Calculated properties

orthorhombic WMoZr2Ge4Si4 [Pmc21], 2/2 superlattice / r²SCAN / average distance between Mo and its 10 nearest neighbours: 2.757 angstrom